r²SCAN predicts that BaPbSr2Ti4O12 (P4/mmm) (remark: doubtful: the cell and its end members may not have kept one structure) has an energy of mixing from BaSrTi2O6 and PbSrTi2O6 in the P4/mmm structure of 0.241 meV/atom.